[HSE06 on r2SCAN geometries] a-InGaZnO (In:Ga:Zn = 1:1:2), O atom (neighbours Ga at 1.82 Å (which has 4 O), Zn at 1.93 Å (4 O), In at 2.17 Å (4 O); 3.04 Å from the defect) at an O vacancy holding one H (charge 0; as H on metal; the missing O was bonded to 1 In and 2 Zn; nearest metals Zn at 1.7 Å, Zn at 2.0 Å, In at 2.3 Å, Zn at 3.0 Å and Zn at 3.1 Å) (remark: not checked against measurements; a learned potential made the glass; this form is never the stable one in HSE06): isotropic ¹⁷O hyperfine coupling = -97.0 MHz, principal ¹⁷O hyperfine value (smallest in size) = -76.0 MHz, principal ¹⁷O hyperfine value (middle in size) = -76.0 MHz, principal ¹⁷O hyperfine value (largest in size) = -139 MHz
[HSE06 on r2SCAN geometries] amorphous Ga-Zn oxide (Ga:Zn = 1:5), O atom (neighbours Zn at 1.94 Å (which has 4 O), Zn at 1.95 Å (3 O), Zn at 2.00 Å (4 O), Zn at 2.09 Å (5 O); 3.69 Å from the defect) at an O vacancy holding one H (charge 0; as H on metal; the missing O was bonded to 5 Zn; nearest metals Zn at 2.0 Å, Zn at 2.2 Å, Zn at 2.2 Å, Zn at 2.4 Å and Zn at 2.5 Å) (remark: not checked against measurements; a learned potential made the glass; it may ionize in a larger cell; this form is never the stable one in HSE06): isotropic ¹⁷O hyperfine coupling = -72.6 MHz, principal ¹⁷O hyperfine value (smallest in size) = -62.3 MHz, principal ¹⁷O hyperfine value (middle in size) = -62.8 MHz, principal ¹⁷O hyperfine value (largest in size) = -92.9 MHz
[LAK on r2SCAN geometries] a-InGaZnO (In:Ga:Zn = 4:2:3), O atom (neighbours Ga at 1.93 Å (which has 5 O), Zn at 1.94 Å (4 O), Ga at 2.03 Å (5 O), In at 2.29 Å (4 O); 3.26 Å from the defect) at an O vacancy holding one H (charge 0; as H on metal; the missing O was bonded to 3 In; nearest metals In at 2.1 Å, In at 2.2 Å, In at 2.3 Å, Ga at 3.0 Å and Zn at 3.4 Å) (remark: not checked against measurements; a learned potential made the glass; it may ionize in a larger cell; this form is never the stable one in HSE06): isotropic ¹⁷O hyperfine coupling = -136 MHz, principal ¹⁷O hyperfine value (smallest in size) = -125 MHz, principal ¹⁷O hyperfine value (middle in size) = -125 MHz, principal ¹⁷O hyperfine value (largest in size) = -158 MHz
[LAK on r2SCAN geometries] amorphous Ga-Zn oxide (Ga:Zn = 1:2), O atom (neighbours Ga at 1.83 Å (which has 3 O), Ga at 1.88 Å (5 O), Zn at 2.01 Å (4 O); 2.88 Å from the defect) at an O vacancy holding one H (charge 0; as H on metal; the missing O was bonded to 3 Ga; nearest metals Ga at 1.7 Å, Ga at 1.9 Å, Ga at 2.3 Å, Zn at 3.4 Å and Zn at 3.7 Å) (remark: not checked against measurements; a learned potential made the glass; it may ionize in a larger cell; this form is never the stable one in HSE06): isotropic ¹⁷O hyperfine coupling = -90.0 MHz, principal ¹⁷O hyperfine value (smallest in size) = -83.0 MHz, principal ¹⁷O hyperfine value (middle in size) = -83.0 MHz, principal ¹⁷O hyperfine value (largest in size) = -105 MHz
[r²SCAN] InGaZnO4 with an amorphous structure, O atom (neighbours Ga at 1.81 Å (which has 4 O), In at 2.16 Å (6 O), In at 2.26 Å (6 O); 3.22 Å from the defect) at an O vacancy with one H 3.5 Å away (charge 0; as H on metal; the missing O was bonded to 1 In, 1 Ga and 2 Zn; the metals nearest to the vacant site are Zn at 1.6 Å, Ga at 2.1 Å, Zn at 2.2 Å, Zn at 2.2 Å and Zn at 3.6 Å) (remark: not checked against measurements; a learned potential made the glass; this form is never the stable one in HSE06): isotropic ¹⁷O hyperfine coupling = -14.4 MHz, principal ¹⁷O hyperfine value (smallest in size) = -3.6 MHz, principal ¹⁷O hyperfine value (middle in size) = -3.9 MHz, principal ¹⁷O hyperfine value (largest in size) = -35.8 MHz
[HSE06 on r2SCAN geometries] a-InGaZnO (In:Ga:Zn = 1:3:2), O atom (neighbours Ga at 1.79 Å (which has 4 O), Zn at 1.93 Å (5 O), In at 2.02 Å (4 O); 2.49 Å from the defect) at an O vacancy with one H 2.4 Å away (charge 0; as H on metal; the missing O was bonded to 2 In, 1 Ga and 1 Zn; the metals nearest to the vacant site are In at 2.0 Å, In at 2.1 Å, Ga at 2.2 Å, Zn at 2.5 Å and Zn at 3.6 Å) (remark: not checked against measurements; a learned potential made the glass; this form is never the stable one in HSE06): isotropic ¹⁷O hyperfine coupling = -30.6 MHz, principal ¹⁷O hyperfine value (smallest in size) = -20.3 MHz, principal ¹⁷O hyperfine value (middle in size) = -20.4 MHz, principal ¹⁷O hyperfine value (largest in size) = -50.9 MHz
[LAK on r2SCAN geometries] amorphous Ga-Zn-O with Ga:Zn = 5:1, O atom (neighbours Ga at 1.88 Å (which has 5 O), Ga at 1.91 Å (3 O), Ga at 1.99 Å (6 O); 3.51 Å from the defect) at an O vacancy holding one H (charge 0; as H on metal; the missing O was bonded to 3 Ga; nearest metals Ga at 2.0 Å, Ga at 2.0 Å, Ga at 2.1 Å, Ga at 3.2 Å and Ga at 3.4 Å) (remark: not checked against measurements; a learned potential made the glass; it may ionize in a larger cell; this form is never the stable one in HSE06): isotropic ¹⁷O hyperfine coupling = -104 MHz, principal ¹⁷O hyperfine value (smallest in size) = -95.0 MHz, principal ¹⁷O hyperfine value (middle in size) = -96.0 MHz, principal ¹⁷O hyperfine value (largest in size) = -121 MHz
[HSE06 on r2SCAN geometries] amorphous In-Ga-Zn oxide (In:Ga:Zn = 1:1:4), O atom (neighbours Zn at 1.93 Å (which has 3 O), Zn at 2.04 Å (4 O), Zn at 2.06 Å (5 O), In at 2.09 Å (5 O); 2.81 Å from the defect) at an O vacancy with one H 2.3 Å away (charge 0; as H on metal; the missing O was bonded to 1 In and 3 Zn; the metals nearest to the vacant site are Zn at 1.7 Å, Zn at 1.8 Å, Zn at 1.8 Å, In at 2.3 Å and Ga at 3.6 Å) (remark: not checked against measurements; a learned potential made the glass; it may ionize in a larger cell; this form is never the stable one in HSE06): isotropic ¹⁷O hyperfine coupling = -41.0 MHz, principal ¹⁷O hyperfine value (smallest in size) = -30.2 MHz, principal ¹⁷O hyperfine value (middle in size) = -30.4 MHz, principal ¹⁷O hyperfine value (largest in size) = -62.5 MHz
[r²SCAN] amorphous Ga-Zn-O with Ga:Zn = 1:1, O atom (neighbours Ga at 1.85 Å (which has 4 O), Zn at 1.87 Å (3 O), Zn at 1.95 Å (4 O); 3.61 Å from the defect) at an O vacancy holding one H (charge 0; as H on metal; the missing O was bonded to 2 Ga and 2 Zn; nearest metals Ga at 1.7 Å, Ga at 1.9 Å, Zn at 2.2 Å, Zn at 2.4 Å and Zn at 3.5 Å) (remark: not checked against measurements; a learned potential made the glass; this form is never the stable one in HSE06): isotropic ¹⁷O hyperfine coupling = -61.2 MHz, principal ¹⁷O hyperfine value (smallest in size) = -50.0 MHz, principal ¹⁷O hyperfine value (middle in size) = -50.1 MHz, principal ¹⁷O hyperfine value (largest in size) = -83.5 MHz
[LAK on r2SCAN geometries] Ga2O3 with an amorphous structure, O atom (neighbours Ga at 1.84 Å (which has 4 O), Ga at 1.92 Å (5 O), Ga at 1.98 Å (3 O); 3.33 Å from the defect) at an O vacancy holding one H (charge 0; as H on metal; the missing O was bonded to 3 Ga; nearest metals Ga at 1.7 Å, Ga at 2.5 Å, Ga at 2.7 Å, Ga at 3.2 Å and Ga at 3.7 Å) (remark: not checked against measurements; a learned potential made the glass; this form is never the stable one in HSE06): isotropic ¹⁷O hyperfine coupling = -92.0 MHz, principal ¹⁷O hyperfine value (smallest in size) = -81.0 MHz, principal ¹⁷O hyperfine value (middle in size) = -82.0 MHz, principal ¹⁷O hyperfine value (largest in size) = -112 MHz
[r²SCAN] amorphous Ga-Zn-O with Ga:Zn = 2:1, O atom (neighbours Ga at 1.87 Å (which has 4 O), Ga at 1.90 Å (5 O), Ga at 1.91 Å (3 O); 4.31 Å from the defect) at an O vacancy holding one H (charge 0; as H on metal; the missing O was bonded to 2 Ga and 2 Zn; nearest metals Zn at 1.9 Å, Ga at 2.0 Å, Zn at 2.4 Å, Ga at 2.4 Å and Zn at 3.4 Å) (remark: not checked against measurements; a learned potential made the glass; it may ionize in a larger cell; this form is never the stable one in HSE06): isotropic ¹⁷O hyperfine coupling = -128 MHz, principal ¹⁷O hyperfine value (smallest in size) = -114 MHz, principal ¹⁷O hyperfine value (middle in size) = -114 MHz, principal ¹⁷O hyperfine value (largest in size) = -157 MHz
[LAK on r2SCAN geometries] a-InGaZnO (In:Ga:Zn = 2:3:1), O atom (neighbours Ga at 1.86 Å (which has 4 O), Ga at 1.87 Å (3 O), In at 2.35 Å (5 O); 3.45 Å from the defect) at an O vacancy holding one H (charge 0; as H on metal; the missing O was bonded to 3 In; nearest metals In at 2.0 Å, In at 2.1 Å, Ga at 2.4 Å, In at 2.6 Å and Ga at 3.1 Å) (remark: not checked against measurements; a learned potential made the glass; it may ionize in a larger cell; this form is never the stable one in HSE06): isotropic ¹⁷O hyperfine coupling = -54.1 MHz, principal ¹⁷O hyperfine value (smallest in size) = -36.8 MHz, principal ¹⁷O hyperfine value (middle in size) = -37.4 MHz, principal ¹⁷O hyperfine value (largest in size) = -88.1 MHz